Formula; Case; Functional; Result
Si(110), with one H on each top Si atom; etch step (*Si)(*SiH)2Si(OH) + H2O2(g) → (*SiH)2Si(OH)2 + *Si(OH) (H2O2 breaking the Si-Si back bond), 1.25 nm² cell; r2SCAN+rVV10; outward dipole difference per cell, μ_final − μ_initial, between the surfaces after and before the step, with any gaseous product desorbed 0.15 e Å
α-cristobalite SiO2(101) with 4.9 single silanols per nm²; "etch step (*O)3GeF + HF(g) → (*O)2GeF2 + *OH (HF breaking the Ge-O back bond; Ge in place of the reacting Si atom), 1.63 nm² cell"; r2SCAN+rVV10; change in outward dipole moment per cell from the initial surface to the adsorbed products -0.09 e Å